Calculated properties

compound	space group	case	theory	remark	result
tantalum nitride	#187	WC-type, (10-11)[-12-10] shear, other stress components relaxed	RPBE	-	Cauchy shear stress at 19.2% shear strain 26.6 GPa; Cauchy shear stress at 21% shear strain 25.3 GPa
Si	Fd-3m	ordered alloy with Te on 1 of 16 Si sites, neutral Si15Te cell of symmetry F-43m, in shear on (111) along [11-2], other stresses relaxed	PBEsol	the structure may change to another form before the highest stress	Cauchy shear stress at 6.1% shear strain 1.55 GPa; Cauchy shear stress at 6.6% shear strain 1.66 GPa; Cauchy shear stress at 7% shear strain 1.78 GPa; Cauchy shear stress at 10.5% shear strain 2.56 GPa; Cauchy shear stress at 12.2% shear strain 2.75 GPa
GaN	P63mc	wurtzite structure, in shear on (10-10) along [0001], other stresses relaxed	r2SCAN	-	Cauchy shear stress at 21% shear strain 19.5 GPa; Cauchy shear stress at 24.5% shear strain 22.3 GPa; Cauchy shear stress at 28% shear strain 24.7 GPa; Cauchy shear stress at 31.5% shear strain 26.8 GPa
indium phosphide	#216	under (111)[1-10] shear, all other stress components relaxed	RPBE	-	Cauchy shear stress at 1.4% shear strain 0.34 GPa; Cauchy shear stress at 3.5% shear strain 0.85 GPa; Cauchy shear stress at 7% shear strain 1.67 GPa; Cauchy shear stress at 10.5% shear strain 2.43 GPa; Cauchy shear stress at 14% shear strain 3.11 GPa; Cauchy shear stress at 17.5% shear strain 3.70 GPa
AlN	P63mc	wurtzite structure, under a constant hydrostatic pressure of 4 GPa, in shear on (0001) along [1-100], other stresses relaxed, stress and strain counted from the hydrostatic state	RPBE	-	Cauchy shear stress at 1.4% shear strain 1.56 GPa; Cauchy shear stress at 3.5% shear strain 3.88 GPa; Cauchy shear stress at 7% shear strain 7.55 GPa; Cauchy shear stress at 10.5% shear strain 10.8 GPa; Cauchy shear stress at 14% shear strain 13.6 GPa; Cauchy shear stress at 17.5% shear strain 15.9 GPa
gallium arsenide	#216	under (111)[-1-12] shear, all other stress components relaxed	PBEsol	-	Cauchy shear stress at 1.4% shear strain 0.51 GPa; Cauchy shear stress at 3.5% shear strain 1.30 GPa; Cauchy shear stress at 7% shear strain 2.71 GPa; Cauchy shear stress at 10.5% shear strain 4.17 GPa; Cauchy shear stress at 14% shear strain 5.61 GPa; Cauchy shear stress at 17.5% shear strain 6.85 GPa
germanium	#227	(111)[11-2] shear at a constant hydrostatic pressure of 4 GPa, other stress components relaxed, stress and strain relative to the hydrostatic state	PBEsol	-	Cauchy shear stress at 21% shear strain 4.47 GPa; Cauchy shear stress at 24.5% shear strain 4.35 GPa